Computed values

According to r2SCAN, LaTi4Pd2 [P4/nmm] has an E_f of -0.29 eV atom⁻¹.